Hf2Ge [I4/mcm] / TM / density of states within about 0.4 eV of the Fermi energy: 0.432 states/eV per atom
intermetallic TaV3Co2 [Fmm2, no. 42] / MACE-MPA-0 (machine-learned potential) / G_H: 37.62 GPa / E_VRH: 104.9 GPa / highest zone-center phonon frequency of the computed cell: 223.1 cm-1 / ΔH_mix relative to Ta2Co (I4/mcm) and V2Co (I4/mcm): 27.55 meV per atom / polycrystalline Poisson's ratio ν (Hill average): 0.394 / polycrystalline longitudinal sound velocity: 4.806 km s⁻¹
MnPt2Sn4 [R-3m], (0001) surface, 9.1 Å film / r2SCAN / γ_surf: 0.60 J m-2
wolframite-type GaNbO4 / SevenNet-0 (machine-learned potential) / heat of formation: -2.28 eV atom⁻¹
Pb2GeBr6 [P-31m, no. 162], neutral interstitial Ar atom (Ar_i), 27-atom host supercell / HSE06 / calculated max. energy gap near E_F: 2.971 eV / calculated energy separation between the highest filled and lowest empty states: 2.971 eV
Rb2RhF6 (rubidium rhodium fluoride) [P-3m1, no. 164], (11-20)-oriented surface, 11.8 Å thick film / WC / density of states within about 0.2 eV of the Fermi energy: 0.813 states/eV per atom / spin polarization near E_F: -96.98 % / highest spin moment of any atom: 0.722 μB
intermetallic MoNi3 [P63/mmc, no. 194] / HSE06 / density of states within about 0.2 eV of the Fermi energy: 0.677 states/eV per atom
GaAl3AsSb3 [P3m1], (11-20) surface, 6.4 Å film / r²SCAN+SOC (remark: doubtful: it includes the strain energy of another functional's geometry) / γ_surf: 0.57 J m-2
CsCaSbCl6 [P312, no. 149], (11-20)-oriented surface, 3.5 Å thick film / BLYP / ionization energy: 6.47 eV
intermetallic Hf3TiIn [Cmcm, no. 63], (110)-oriented surface, 8.1 Å thick film / HSE06 (remark: doubtful: it includes the strain energy of another functional's geometry) / γ_surf: 1.84 J m-2
intermetallic MgY6Ru5 [Immm, no. 71], (001)-oriented surface, 7.2 Å thick film / r²SCAN+SOC / density of states within about 0.2 eV of the Fermi energy: 0.950 states/eV per atom
MgAuCuO4 (magnesium gold copper oxide) [Imma, no. 74], Na at the Mg position (Na_Mg), 1/4 substitution / PBEsol (remark: doubtful: it relaxed to a cell whose proportions differ from the given one's by over 8%) / substitutional energy: 2.96 eV
intermetallic Zr2InAl [I-4m2, no. 119], (100)-oriented surface, 6.2 Å thick film / LDA / E_vac − E_F: 4.03 eV
intermetallic V7Mo [R-3m, no. 166], Ta at the Mo position (Ta_Mo), 1/4 substitution / PBEsol / substitutional energy: 0.48 eV
Sc8C3Se3O [R-3m, no. 166], P at the C position (P_C), 1/6 substitution / SCAN+rVV10 / density of states within about 0.4 eV of the Fermi energy: 0.368 states/eV per atom
K2HSBr [P21/m, no. 11], Ca at the K position (Ca_K) (7-fold site), 1/12 substitution / PBEsol / average distance from the dopant site to its 7 nearest neighbors: 2.908 angstrom / ΔV/V (per-atom volumes): 0.897 %